KIr3Te8 (P-1) by DFT-HSE06 => theoretical bandgap 0.4 eV